Simulation summary

We ran MGGAC on RbCdAs [P4/nmm, no. 129] and found that its electron effective mass m* is 0.17 m0.
We ran PBEsol on RbKZnO2 [I4mm, no. 107] and found that its electron effective mass m* is 0.56 m0.
We ran r2SCAN on K2CuGaF6 [C2/m] and found that its electron effective mass m* is 0.80 m0.
When Rb2LuGaBr5Cl [P1, no. 1] is calculated with PBEsol (remark: doubtful), the electron effective mass m* is 0.55 m0.
We ran r²SCAN+D4 on LiCuAl2S4 [I-4] and found that its electron effective mass m* is 0.42 m0.
When TlGaO2Cl2 [C2/c] is calculated with HSE06+D3(BJ), the electron effective mass m* is 0.30 m0.
We ran r²SCAN+D3(BJ)-ATM on LiIrS2 [P-3m1, no. 164] (remark: doubtful) and found that its electron effective mass m* is 0.58 m0.
When K2PtTe2 [Cmc21, no. 36] is calculated with r²SCAN+D3(BJ)-ATM, the electron effective mass m* is 0.53 m0.
When Na2Be2SbAs [P-6m2, no. 187] (1 + 1 superlattice) is calculated with r2SCAN, the electron effective mass m* is 0.50 m0.
We ran r2SCAN on Cs3Br2I [P-3m1, no. 164] and found that its electron effective mass m* is 0.38 m0.
We ran r2SCAN on LiLa2CuO2Se2 [P-4m2, no. 115] and found that its electron effective mass m* is 0.51 m0.
When MgHg3S4 [I-42m, no. 121] is calculated with PBEsol, the electron effective mass m* is 0.06 m0.